First-principles data

crystal  symmetry  method  theoretical density [g/cm^3]  energy relative to the most stable decomposition products [meV/atom]  E_coh [eV per atom]
Li4Sr4Sb3As  Pm  r2SCAN+rVV10  4.33  12  3.28